Computed values

crystal & symmetry & case & functional & mean isomer shift δ with respect to InSb [mm/s] \\
\hline
tetragonal TiNbSi$_{2}$Sb$_{2}$ & P4mm, tetragonal & 121Sb Mössbauer parameters & r²SCAN & 0.26 \\